DFT results

Bi2Sb2S2Te3Se in Cm, no. 8 was studied in r2SCAN+D3(BJ), where its density equals 6.577 g cm⁻³, its mean nearest-neighbor separation equals 2.848 angstrom, its length of lattice vector a equals 20.25 angstrom, its cell parameter along the b axis equals 4.150 angstrom, its c-axis lattice parameter equals 7.203 angstrom and its lattice angle β of the conventional cell equals 97.91 deg. PbZn4S3Se2 in C2/m, no. 12 was studied in r2SCAN, where its density equals 6.046 g cm⁻³, its mean nearest-neighbor separation equals 2.533 angstrom, its length of lattice vector a equals 12.42 angstrom, its cell parameter along the b axis equals 3.717 angstrom, its c-axis lattice parameter equals 9.666 angstrom and its lattice angle β of the conventional cell equals 117.2 deg. Within r2SCAN, CdZrIrNi in F-43m, no. 216 is found to have a density of 11.57 g cm⁻³, a mean nearest-neighbor separation of 2.767 angstrom, a length of lattice vector a of 6.390 angstrom and an average Cd-site bond length (8 nearest neighbors) of 2.767 angstrom. Cd2Zn2STe2Se in Pm, no. 6 was studied in HSE06, where its density equals 5.345 g cm⁻³, its mean nearest-neighbor separation equals 2.531 angstrom, its length of lattice vector a equals 7.461 angstrom, its cell parameter along the b axis equals 4.289 angstrom, its c-axis lattice parameter equals 7.467 angstrom and its lattice angle β of the conventional cell equals 110.2 deg. MgCu2GeTe4 in I-42m, no. 121 was studied in PBEsol, where its density equals 5.465 g cm⁻³, its mean nearest-neighbor separation equals 2.589 angstrom, its length of lattice vector a equals 6.137 angstrom, its c-axis lattice parameter equals 11.85 angstrom and its average Ge-site bond length (4 nearest neighbors) equals 2.635 angstrom. Within r2SCAN, CaSbO2Cl in P21/m, no. 11 is found to have a density of 3.985 g cm⁻³, a mean nearest-neighbor separation of 2.221 angstrom, a length of lattice vector a of 6.452 angstrom, a cell parameter along the b axis of 4.021 angstrom, a c-axis lattice parameter of 7.620 angstrom and a lattice angle β of the conventional cell of 104.9 deg. Y2LuAuZn2 in P-3m1, no. 164 was studied in PBEsol, where its density equals 8.754 g cm⁻³, its mean nearest-neighbor separation equals 2.965 angstrom, its length of lattice vector a equals 4.947 angstrom, its c-axis lattice parameter equals 6.091 angstrom and its average Lu-site bond length (8 nearest neighbors) equals 3.013 angstrom. Within r2SCAN, cadmium nitride in C2/m, no. 12 is found to have a density of 8.014 g cm⁻³, a mean nearest-neighbor separation of 2.277 angstrom, a length of lattice vector a of 15.18 angstrom, a cell parameter along the b axis of 3.477 angstrom, a c-axis lattice parameter of 8.784 angstrom and a lattice angle β of the conventional cell of 101.6 deg. When Cd3N2 (Ia-3) is measured, the density is 7.67 g/cm³. Within r2SCAN, Al3N2Sb in P3m1, no. 156 is found to have a density of 4.076 g cm⁻³, a mean nearest-neighbor separation of 2.034 angstrom, a length of lattice vector a of 3.092 angstrom, a c-axis lattice parameter of 11.35 angstrom and an average Sb-site bond length (4 nearest neighbors) of 3.003 angstrom. Within HSE06, BSiGeP in Cc, no. 9 is found to have a density of 3.718 g cm⁻³, a mean nearest-neighbor separation of 2.100 angstrom, a length of lattice vector a of 7.132 angstrom, a cell parameter along the b axis of 7.131 angstrom, a c-axis lattice parameter of 6.139 angstrom and a lattice angle β of the conventional cell of 125.4 deg. Rb2LiIrI5Br in Cm, no. 8 was studied in r2SCAN, where its density equals 4.793 g cm⁻³, its mean nearest-neighbor separation equals 2.836 angstrom, its length of lattice vector a equals 13.70 angstrom, its cell parameter along the b axis equals 7.939 angstrom, its c-axis lattice parameter equals 6.971 angstrom and its lattice angle β of the conventional cell equals 97.77 deg. Within HSE06, SrMg2Sb2 in I4/mmm, no. 139 is found to have a density of 4.303 g cm⁻³, a mean nearest-neighbor separation of 3.029 angstrom and an average distance between Sb and its 4 nearest neighbours of 2.869 angstrom. In experiments on SrMg2Sb2 (Al2CaSi2 type, P-3m1), the density is 4.2 g/cm³ (X-ray density). Within r2SCAN+D3(BJ), HfSnS3Se in Pm is found to have a density of 5.490 g cm⁻³, a mean nearest-neighbor separation of 2.566 angstrom, a length of lattice vector a of 6.027 angstrom, a cell parameter along the b axis of 3.671 angstrom, a c-axis lattice parameter of 6.460 angstrom and a lattice angle β of the conventional cell of 91.59 deg. Within r2SCAN, CuAu in Pmma, no. 51 is found to have a density of 14.85 g cm⁻³, a mean nearest-neighbor separation of 2.663 angstrom, a length of lattice vector a of 4.526 angstrom, a cell parameter along the b axis of 2.800 angstrom, a c-axis lattice parameter of 4.598 angstrom and an average Cu-site bond length (12 nearest neighbors) of 2.748 angstrom. In experiments on CuAu (tetra-auricupride, P4/mmm), the density is 15.03 g/cm³. Sb2SO6 in C2/c, no. 15 was studied in r2SCAN, where its density equals 4.810 g cm⁻³, its mean nearest-neighbor separation equals 1.703 angstrom and its length of lattice vector a equals 13.25 angstrom. As measured, Sb2SO6 (phase not stated) has a density of 4.89 g/cm³ (listed as specific gravity). NaCa2BiO in P4/mmm, no. 123 was studied in r2SCAN, where its density equals 4.988 g cm⁻³, its mean nearest-neighbor separation equals 2.579 angstrom, its length of lattice vector a equals 4.814 angstrom, its c-axis lattice parameter equals 4.714 angstrom and its average Bi-site bond length (12 nearest neighbors) equals 3.381 angstrom. Within r2SCAN, Mg3Cu2In in P4/mmm, no. 123 is found to have a density of 4.920 g cm⁻³ and a mean nearest-neighbor separation of 2.767 angstrom. Within r2SCAN, TaNbAl4 in F-43m, no. 216 is found to have a density of 6.752 g cm⁻³, a mean nearest-neighbor separation of 2.695 angstrom, a length of lattice vector a of 7.215 angstrom and an average Ta-site bond length (16 nearest neighbors) of 3.024 angstrom. Within PBEsol, Y2Ag2Te in P-6m2, no. 187 is found to have a density of 6.778 g cm⁻³, a mean nearest-neighbor separation of 2.935 angstrom, a length of lattice vector a of 4.491 angstrom, a c-axis lattice parameter of 7.309 angstrom and an average Ag-site bond length (3 nearest neighbors) of 2.593 angstrom. SrPtSe6 in P-1, no. 2 was studied in PBEsol, where its density equals 5.239 g cm⁻³, its mean nearest-neighbor separation equals 2.505 angstrom, its length of lattice vector a equals 5.639 angstrom, its cell parameter along the b axis equals 5.812 angstrom, its c-axis lattice parameter equals 7.790 angstrom and its average Sr-site bond length (8 nearest neighbors) equals 3.177 angstrom. Within r2SCAN+D3(BJ), Zr3PtSe8 in P-3m1, no. 164 is found to have a density of 6.236 g cm⁻³, a mean nearest-neighbor separation of 2.643 angstrom, a length of lattice vector a of 3.762 angstrom, a c-axis lattice parameter of 23.91 angstrom and an average Zr-site bond length (6 nearest neighbors) of 2.685 angstrom. Within PBEsol, Zn5SSe2Te2 in R3m, no. 160 is found to have a density of 6.587 g cm⁻³, a mean nearest-neighbor separation of 2.640 angstrom, a length of lattice vector a of 3.763 angstrom, a c-axis lattice parameter of 47.63 angstrom and an average Zn-site bond length (6 nearest neighbors) of 2.695 angstrom. Within r2SCAN+D3(BJ), Be3ZnAt8 in C2, no. 5 is found to have a density of 6.391 g cm⁻³, a mean nearest-neighbor separation of 2.543 angstrom, a length of lattice vector a of 8.887 angstrom, a cell parameter along the b axis of 11.65 angstrom, a c-axis lattice parameter of 8.896 angstrom and a lattice angle β of the conventional cell of 90.85 deg. ScNbCo4 in F-43m, no. 216 ((110)-plane biaxial strain: -1%) was studied in r2SCAN, where its density equals 8.287 g cm⁻³, its mean nearest-neighbor separation equals 2.479 angstrom, its shortest Nb–X distance (X in the first shell) equals 2.748 angstrom, its first-shell Nb bond distance (max.) equals 2.908 angstrom and its strain perpendicular to the (110) plane equals 0.801 %.